Computed values

Crystal & Space group & System & Method & Average surface energy of the two slab faces [J/m²] & Mean direction-averaged surface stress (tensile positive) [N/m] \\
\hline
Nb$_{7}$Sr$_{6}$O$_{21}$ (10-11) & No. 148 & O-terminated, with NbO$_{2}$ beneath and, on the other side, NbO$_{2}$-terminated, with SrO, NbO$_{2}$, SrO, NbO$_{2}$ and SrO beneath & DFT-r2SCAN & 1.44 & 0.4 \\
AlB2-type MgB$_{2}$ (10-10) & - & Mg-terminated, with B beneath and, on the other side, B-terminated, with B beneath & DFT-r2SCAN & 2.29 & 0.0 \\